Calculated properties

Task: estimate the WC result for ScInGaN3 [P3m1] (at 3 GPa).
Answer: V/N 11 Å³ per atom

Q: What does GGA-PBEsol give for GeSn2 [P3m1]?
A: The V/N is 31 Å³ per atom.

Task: estimate the GGA-PBEsol result for orthorhombic SrAgO₂ [Cmmm].
Answer: V/N 15 Å³ per atom

Task: estimate the r²SCAN+rVV10 result for orthorhombic Sr₂Cd₃O₅ [Cmmm].
Answer: V/N 16 Å³ per atom

Q: What does PET-OMat-S (machine-learned potential) give for rhombohedral Zr₃Bi₂ [R3̄m]?
A: The V/N is 26 Å³ per atom.

Q: What does MACE-MPA-0+D3(BJ) (machine-learned potential) give for Cd3ZnO4 [P-43m] (+1% biaxial strain in the (110) plane)?
A: The V/N is 15 Å³ per atom.

Q: What does r²SCAN give for monoclinic Si₅C [Cm]?
A: The V/N is 17 Å³ per atom.

Task: estimate the r²SCAN result for Rb2NaCaF6 [Fm-3m].
Answer: V/N 17 Å³ per atom

Q: What does GGA-PBEsol give for tetragonal MoIr₃Al₂ [P4/mmm]?
A: The V/N is 14 Å³ per atom.

Task: estimate the PET-OMat-S (machine-learned potential) result for AlPtNiZn [I-4m2].
Answer: V/N 13 Å³ per atom

Q: What does PET-OMAD-S (machine-learned potential) give for monoclinic ordered MgHf₀.₅Ti₀.₅N₂ [P2/m] ([001] axis strained uniaxially by +1%)?
A: The V/N is 10 Å³ per atom.

Q: What does r²SCAN give for rhombohedral Ba₂CuAg [R3m]?
A: The V/N is 39 Å³ per atom.

Q: What does mBEEF give for triclinic ordered AgAlSeTe₀.₅S₀.₅ [P1] (P = 2 GPa)?
A: The V/N is 24 Å³ per atom.

Q: What does r²SCAN+D3(BJ)-ATM give for orthorhombic rubidium hydrosulfide [Cmcm] (P = 6 GPa)?
A: The V/N is 19 Å³ per atom.

Q: What does r²SCAN+D3(BJ) give for monoclinic La₂PBr₂ [C2/m]?
A: The V/N is 31 Å³ per atom.

Task: estimate the GGA-PBEsol result for trigonal ordered K₀.₅Na₀.₅CuTe [P3̄m1].
Answer: V/N 26 Å³ per atom